{"formula": "TiNi4Pt7", "sg": "P-1", "xc": "DFT (r2SCAN)", "V/N [Å3/atom]": 13.9}
{"formula": "TiAlB4", "sg": "Immm", "xc": "DFT (r2SCAN)", "reflectance at a wavelength of 450 nm [%]": 42, "reflectance at a wavelength of 550 nm [%]": 50, "reflectance at a wavelength of 633 nm [%]": 50, "reflectance at a wavelength of 650 nm [%]": 50}
{"formula": "hafnium chromium phosphide HfCrP", "sg": "P-62m, hexagonal", "xc": "DFT (r2SCAN)", "saturation magnetic polarisation Js [T]": 0.56, "spin polarization ratio at the Fermi level [%]": 28}
{"formula": "CsCN5", "sg": "P2_1/c, monoclinic", "xc": "DFT (r2SCAN)", "second-order elastic constant C46 [GPa]": 1.9}
{"formula": "cobalt monogermanide (CoGe)", "sg": "Pnma, orthorhombic", "xc": "DFT (r2SCAN)", "bulk modulus K [GPa]": 149}
{"formula": "La4SbSeS2", "sg": "P2/m, monoclinic", "xc": "r²SCAN+rVV10", "D(EF) [per eV per atom]": 0.44}
{"formula": "rubidium lanthanum plutonium telluride Rb3LaPu2Te6", "sg": "C2/m, monoclinic", "xc": "r²SCAN+rVV10", "V/N [Å3/atom]": 39.2}
{"formula": "Rb2TlPaF8", "sg": "I-4m2", "xc": "DFT (r2SCAN)", "mean Bader charge on rubidium atoms [e]": 0.92, "mean Bader charge on thallium atoms [e]": 0.91, "mean Bader charge on protactinium atoms [e]": 3.28, "mean Bader charge on fluorine atoms [e]": -0.75}
{"formula": "rubidium rhenium sulfide Rb2Re3S6", "sg": "C2/c, monoclinic", "xc": "DFT (r2SCAN)", "hole effective mass along the b axis [m₀]": 0.90, "hole mass parallel to the c-axis [m₀]": 1.4, "hole effective mass perpendicular to the bc plane [m₀]": 4.1}
{"formula": "RaTiGe3O9", "sg": "P-6c2, hexagonal", "xc": "DFT (r2SCAN)", "O 2p orbital occupancy per atom": 5.0, "barycentre of the filled part of the O 2p band referenced to the valence band edge Ev [eV]": -2.21}
{"formula": "Tl2CeBiSe4", "sg": "P2/m", "xc": "r²SCAN+rVV10", "hole effective mass along the b axis [m₀]": 26}
{"formula": "BaLaSn3 intermetallic", "sg": "Cmcm, orthorhombic", "xc": "DFT (r2SCAN)", "D(EF) [per eV per atom]": 0.46}
{"formula": "KPbBr3", "sg": "R3c", "xc": "r²SCAN+rVV10", "E_above_hull [meV atom⁻¹]": 41, "cohesive energy [eV atom⁻¹]": 3.10, "ρ [g cm⁻³]": 4.33, "formation enthalpy with spin-orbit coupling [eV atom⁻¹]": -1.345}
{"formula": "SrZn2Bi2 intermetallic", "sg": "I4/mmm, tetragonal", "xc": "hybrid DFT (HSE06)", "calculated energy gap including spin-orbit interaction [eV]": 0.00}
{"formula": "molybdenum iron gallium carbide MoFeGaC", "sg": "P-3m1, trigonal", "xc": "DFT (r2SCAN)", "enthalpy of formation [eV atom⁻¹]": 0.02}
{"formula": "molybdenum gallium aluminum silicide Mo12Ga2AlSi", "sg": "Pmmm, orthorhombic", "xc": "DFT (r2SCAN)", "colour parameter L*": 81, "color coordinate a*": -1, "color parameter b*": 2, "C*": 2}